DFT results

We ran PBEsol on r2SCAN+rVV10 geometries on a free-standing (001) film of 6 cation layers cut from monoclinic (P21/c) HfO2 (2×1 cell, bare, doped with 2 Dy for Hf and 1 O vacancy per 53 Å² cell, dopants in the second cation layer) (remark: not checked against measurements; includes a lasting rearrangement of the host) and found that its solution energy (taking up bixbyite Dy2O3 and giving off monoclinic HfO2) is 0.400 eV per Dy and its change on doping in the vacuum-level step (face near the dopants minus far face) is 0.55 eV.